{"formula": "gaseous TiCl2I", "case": "name: dichloroiodotitanium", "xc": "binary-encounter-Bethe (BEB) theory on Hartree-Fock orbitals with an ωB97M-V threshold", "remark": "not checked against measurements; its ionization threshold is unsure; Hartree-Fock's electronic state may differ from DFT's", "maximum total electron ionization cross section σ_max [Å²]": 14.2, "electron energy at the ionization cross section maximum [eV]": 64}
{"formula": "gaseous PO2", "case": "name: phosphorus dioxide", "xc": "binary-encounter-Bethe (BEB) theory on Hartree-Fock orbitals with an ωB97M-V threshold", "remark": "not checked against measurements", "maximum total electron ionization cross section σ_max [Å²]": 4.98, "electron energy at the ionization cross section maximum [eV]": 94}
{"formula": "gaseous ZrOBr", "case": "name: bromooxozirconium", "xc": "binary-encounter-Bethe (BEB) theory on Hartree-Fock orbitals with an ωB97M-V threshold", "remark": "not checked against measurements; Hartree-Fock's electronic state may differ from DFT's", "maximum total electron ionization cross section σ_max [Å²]": 10.2, "electron energy at the ionization cross section maximum [eV]": 66}
{"formula": "gaseous ZnEt(SH)", "case": "name: ethyl(sulfanyl)zinc", "xc": "binary-encounter-Bethe (BEB) theory on Hartree-Fock orbitals with an ωB97M-V threshold", "remark": "not checked against measurements", "maximum total electron ionization cross section σ_max [Å²]": 12.4, "electron energy at the ionization cross section maximum [eV]": 70}
{"formula": "gaseous AlCl2(OSiMe3)", "case": "name: dichloro(trimethylsiloxo)aluminium", "xc": "binary-encounter-Bethe (BEB) theory on Hartree-Fock orbitals with an ωB97M-V threshold", "remark": "not checked against measurements", "maximum total electron ionization cross section σ_max [Å²]": 21.1, "electron energy at the ionization cross section maximum [eV]": 74}
{"formula": "gaseous BH2(OtBu)", "case": "name: (tert-butoxy)borane", "xc": "binary-encounter-Bethe (BEB) theory on Hartree-Fock orbitals with an ωB97M-V threshold", "remark": "not checked against measurements", "maximum total electron ionization cross section σ_max [Å²]": 14.0, "electron energy at the ionization cross section maximum [eV]": 80}
{"formula": "gaseous SnMe(vinyl)", "case": "name: methyl(vinyl)tin", "xc": "binary-encounter-Bethe (BEB) theory on Hartree-Fock orbitals with an ωB97M-V threshold", "remark": "not checked against measurements", "maximum total electron ionization cross section σ_max [Å²]": 12.6, "electron energy at the ionization cross section maximum [eV]": 62}
{"formula": "gaseous In(O2CH)3", "case": "name: tris(formato)indium", "xc": "binary-encounter-Bethe (BEB) theory on Hartree-Fock orbitals with an ωB97M-V threshold", "remark": "not checked against measurements", "maximum total electron ionization cross section σ_max [Å²]": 16.6, "electron energy at the ionization cross section maximum [eV]": 100}
{"formula": "gaseous NiCl2(thf)", "case": "name: dichloro(tetrahydrofuran)nickel", "xc": "binary-encounter-Bethe (BEB) theory on Hartree-Fock orbitals with an ωB97M-V threshold", "remark": "not checked against measurements; Hartree-Fock's electronic state may differ from DFT's", "maximum total electron ionization cross section σ_max [Å²]": 19.3, "electron energy at the ionization cross section maximum [eV]": 80}
{"formula": "gaseous i-C3F7", "case": "name: heptafluoroisopropyl radical", "xc": "binary-encounter-Bethe (BEB) theory on Hartree-Fock orbitals with an ωB97M-V threshold", "maximum total electron ionization cross section σ_max [Å²]": 10.2}
{"formula": "gaseous ClNO2", "case": "name: nitryl chloride", "xc": "binary-encounter-Bethe (BEB) theory on Hartree-Fock orbitals with an ωB97M-V threshold", "remark": "not checked against measurements", "maximum total electron ionization cross section σ_max [Å²]": 6.60, "electron energy at the ionization cross section maximum [eV]": 93}
{"formula": "gaseous Ta(NEtMe)3", "case": "name: tris(ethylmethylamido)tantalum", "xc": "binary-encounter-Bethe (BEB) theory on Hartree-Fock orbitals with an ωB97M-V threshold", "remark": "not checked against measurements; Hartree-Fock's electronic state may differ from DFT's", "maximum total electron ionization cross section σ_max [Å²]": 37.4, "electron energy at the ionization cross section maximum [eV]": 72}
{"formula": "gaseous InMe(NHMe)", "case": "name: methyl(methylamido)indium", "xc": "binary-encounter-Bethe (BEB) theory on Hartree-Fock orbitals with an ωB97M-V threshold", "remark": "not checked against measurements", "maximum total electron ionization cross section σ_max [Å²]": 12.7, "electron energy at the ionization cross section maximum [eV]": 74}
{"formula": "gaseous SbMe", "case": "name: methylantimony", "xc": "binary-encounter-Bethe (BEB) theory on Hartree-Fock orbitals with an ωB97M-V threshold", "remark": "not checked against measurements", "maximum total electron ionization cross section σ_max [Å²]": 8.45, "electron energy at the ionization cross section maximum [eV]": 54}
{"formula": "gaseous Os(OH)", "case": "name: hydroxoosmium", "xc": "binary-encounter-Bethe (BEB) theory on Hartree-Fock orbitals with an ωB97M-V threshold", "remark": "not checked against measurements; its ionization threshold is unsure; Hartree-Fock's electronic state may differ from DFT's", "maximum total electron ionization cross section σ_max [Å²]": 7.50, "electron energy at the ionization cross section maximum [eV]": 74}
{"formula": "gaseous MgI(NH2)", "case": "name: amidoiodomagnesium", "xc": "binary-encounter-Bethe (BEB) theory on Hartree-Fock orbitals with an ωB97M-V threshold", "remark": "not checked against measurements", "maximum total electron ionization cross section σ_max [Å²]": 10.9, "electron energy at the ionization cross section maximum [eV]": 57}